[ωB97X-D3(BJ)] vapor-phase conversion of Sn(CH3)4 and GeH4 into SnH(CH3)3 and GeH3CH3 by exchange of ligands: Sn-C distance (reacting bond in the first reactant) = 2.14 Å, Sn-C Mayer bond order (reacting bond in the first reactant) = 1.02, Hirshfeld charge on the Sn in the first reactant = 0.52 e, Ge-H distance (reacting bond in the second reactant) = 1.53 Å, Ge-H Mayer bond order (reacting bond in the second reactant) = 0.96, Hirshfeld charge on the Ge in the second reactant = 0.24 e
[B2GP-PLYP-D3(BJ)//ωB97X-D3(BJ)] gas-phase ion-pair formation e⁻ + Sn(tBu)(NMe2) → Sn(tBu)⁻ + NMe2⁺ (rearranged) + e⁻ (remark: not checked against measurements): thermochemical threshold energy at 0 K = 7.43 eV
[ωB97X-D3(BJ)] transition state of the gas-phase reaction Ru(acac)2(CO) + SiH3NHSiH3 → RuH(N(SiH3)2)(acac)2(CO), singlet path; second reactant: a molecular model of an imide bridge; surface modeled: silicon nitride; acac: acetylacetonate: H-N distance (breaking bond) = 2.65 Å, H-N Mayer bond order (breaking bond) = 0.00, Ru-H distance (forming bond) = 1.63 Å, Ru-H Mayer bond order (forming bond) = 0.55, Ru-N distance (forming bond) = 2.05 Å, Ru-N Mayer bond order (forming bond) = 0.73
[binary-encounter-Bethe (BEB) theory on G0W0 levels//ωB97X-D3(BJ)] gaseous SnCl4(PH3), name: tetrachloro(phosphine)tin (remark: not checked against measurements): total electron-impact ionization cross section at 100 eV = 20.9 Å², total electron-impact ionization cross section at 200 eV = 15.7 Å², total electron-impact ionization cross section at 500 eV = 8.85 Å², total electron-impact ionization cross section at 1000 eV = 5.27 Å²